- ordered Ge0.0625Si0.9375 (space group Amm2, no. 38), P_Si (site 4 of 8), site fraction 1/30: DFT (r2SCAN) (remark: doubtful: it includes the strain energy of another functional's geometry) ΔE_sub 0.3 eV
- VSe2 (space group P-3m1, no. 164), Cl_Se, +1.5% (0001) epitaxial strain, dopant fraction 1/16: DFT (LDA) (remark: doubtful: it includes the strain energy of another functional's geometry) ΔE_sub -1.1 eV
- ordered Ge0.25Si0.75 (space group R-3, no. 148), Sb_Ge, site fraction 1/8: DFT (PBE) ΔE_sub 0.5 eV
- ScCrC2 (space group P63/mmc), O substituting for C, 1 in 16: DFT (PBEsol) ΔE_sub -3.0 eV
- Cd2ZnS2Se (space group P3m1, no. 156), Au_Zn, site fraction 1/4: DFT (PBE) ΔE_sub 2.2 eV
- Cd2HgZn2S5 (space group R3m, no. 160), Cu_Zn (site 2 of 2), site fraction 1/8: DFT (PBEsol) ΔE_sub 1.7 eV
- LaSc2RuO6 (space group R3), Ge substituting for Ru, 1 in 4: SevenNet-0 (machine-learned potential) ΔE_sub -1.9 eV
- Ge2SiN4 (space group Pm, no. 6), O_N (site 1 of 8), site fraction 1/16: PBE+D3(BJ) (remark: doubtful: it includes the strain energy of another functional's geometry) ΔE_sub -0.4 eV
- Pb7S5Te2 (space group P-1, no. 2), Sb_Pb (next to 5 S and 1 Te), site fraction 1/14: SevenNet-0 (machine-learned potential) ΔE_sub 0.8 eV
- LiScS2 (space group R-3m, no. 166), P_S, site fraction 1/26: DFT (r2SCAN) ΔE_sub 3.4 eV
- MgZn5O6 (space group P3m1), Cl substituting for O (site 1 of 6), 1 in 24: DFT (PBE) ΔE_sub 3.1 eV
- NbWTe4 (space group P-6m2, no. 187), Al_Nb, site fraction 1/4: PET-MAD-S 1.6 (machine-learned potential) (remark: doubtful: it includes the strain energy of another functional's geometry) ΔE_sub 1.7 eV
- CdGa2 (space group P-3m1, no. 164), Si_Ga, site fraction 1/18: vdW-DF (remark: doubtful: it includes the strain energy of another functional's geometry) ΔE_sub 0.9 eV
- Cu2ZnSnS4 (space group I-42m, no. 121), Bi_Sn, site fraction 1/4: PET-OMat-S+D3(BJ) (machine-learned potential) ΔE_sub 1.2 eV
- 2H-PbI2, Sb_Pb, -0.75% (0001) epitaxial strain, dopant fraction 1/9: PBEsol+D3(BJ) (remark: doubtful: it includes the strain energy of another functional's geometry) ΔE_sub 2.2 eV
- S (space group P3_221, no. 154), Se_S, site fraction 1/27: PBE+D3(BJ) (remark: doubtful: it includes the strain energy of another functional's geometry) ΔE_sub 0.3 eV
- Nb6AsP5 (space group Cm), Ti substituting for Nb (site 4 of 6), 1 in 18: DFT (LDA) (remark: doubtful: it includes the strain energy of another functional's geometry) ΔE_sub -0.3 eV
- ordered Hf0.25Zr0.75O2 (space group Amm2, no. 38), Y_Zr (site 1 of 2), site fraction 1/6: MACE-MPA-0 (machine-learned potential) ΔE_sub 1.3 eV
- HgZnSeTe (space group Pmm2, no. 25), As_Te, site fraction 1/8: SevenNet-0 (machine-learned potential) ΔE_sub 0.6 eV
- ordered MoSe0.5Te1.5 (space group P3m1, no. 156), Sb_Te (site 3 of 3), site fraction 1/12: DFT (LDA) (remark: doubtful: it includes the strain energy of another functional's geometry) ΔE_sub 1.1 eV
- wurtzite GaP (space group P6_3mc, no. 186), Si_Ga, -0.75% (0001) epitaxial strain, dopant fraction 1/18: r2SCAN+D4 (remark: doubtful: it includes the strain energy of another functional's geometry) ΔE_sub 1.6 eV
- AuSb2 (space group Pa-3), Pb substituting for Sb, 1 in 16: SevenNet-l3i5 (machine-learned potential) ΔE_sub -0.1 eV
- CsCaH3 (space group R-3m, no. 166), Na_Ca, 1 in every 7, with -1% equibiaxial strain parallel to (111) in the ordered crystal's frame: DFT (LDA) ΔE_sub 3.6 eV
- ordered Ga0.5Al1.5O3 (space group Cm, no. 8), P_O (site 1 of 6), site fraction 1/18: DFT (LDA) (remark: doubtful: it includes the strain energy of another functional's geometry) ΔE_sub 7.4 eV